DFT results

When Sc4Ta2O11 (space group P-1) is calculated with SevenNet-l3i5 (machine-learned potential), the formation enthalpy is -3.25 eV per atom.

We ran AM05 on MgZn3Hg2S6 (space group P1, No. 1) (remark: doubtful: it includes the strain energy of another functional's geometry) and found that its formation enthalpy is -0.63 eV per atom.

When PbInAlF6 (space group P312, No. 149) is calculated with vdW-DF-C09, the formation enthalpy is -2.79 eV per atom.

When LaScAg2Cd2P4 (space group P3m1, No. 156) is calculated with DFT-HSE06, the formation enthalpy is -0.70 eV per atom.

When Au2GaSb2 (space group Cmc2_1, No. 36) is calculated with DFT-HSE06, the formation enthalpy is -0.03 eV per atom.

When CrRu3Co2 (space group Amm2, No. 38) is calculated with DFT-r2SCAN, the formation enthalpy is 0.20 eV per atom.

We ran SevenNet-0 (machine-learned potential) on Ti4Fe (space group I4/m, No. 87) and found that its formation enthalpy is -0.15 eV per atom.

When BaIn4Sb2 (space group C2/m, No. 12) is calculated with DFT-HSE06 (remark: doubtful: it includes the strain energy of another functional's geometry), the formation enthalpy is -0.33 eV per atom.

When UNiGa (space group P-62m) is calculated with DFT-HSE06 (remark: doubtful: it relaxed to a cell whose proportions differ from the given one's by over 8%), the formation enthalpy is -0.64 eV per atom.

We ran AM05 on SrLa2S2F4 (space group I4/mmm) (remark: doubtful: it includes the strain energy of another functional's geometry) and found that its formation enthalpy is -3.32 eV per atom.

We ran BEEF-vdW on RuRh (space group Pmma) and found that its formation enthalpy is 0.03 eV per atom.

We ran DFT (LDA) on PtPd4Zn5 (space group P4/mmm) (remark: doubtful: it includes the strain energy of another functional's geometry) and found that its formation enthalpy is -0.55 eV per atom.